Computed values

[transition-state theory on r²SCAN+rVV10 (no better than guessing on published processes)] bare W(110) versus amorphous TiO2 with 4.1 OH per nm², initial uptake of tetrakis(dimethylamido)hafnium after the inhibitor 3-hexyne (100 Pa; a full layer wherever it stays), precursor at 10 Pa (remark: this method missed its lab check on sticking probabilities; first steps on ideal surfaces, not a film's selectivity; one patch of a glass that a learned potential made; this approach missed its lab check on selectivity; uptake on TiO2 is rough; uptake on W(110) is rough): log10 of the uptake rate on W(110) over that on TiO2 (150 °C) = -9.2, log10 of the uptake rate on W(110) over that on TiO2 (250 °C) = -19.9, log10 of the uptake rate on W(110) over that on TiO2 (350 °C) = -18.4